Calculated properties

- free-standing (100) slab of polar orthorhombic (Pca21) ZrO₂ with 6 cation layers, polar axis [001], H₂O-covered surfaces (1 H₂O/26 Å² each): r²SCAN on r²SCAN+rVV10 geometries (remark: the same calculation in r2SCAN+rVV10 missed its lab check; the bare film is only metastable) adsorption energy per H₂O relative to the bare film (negative if favorable) -1.810 eV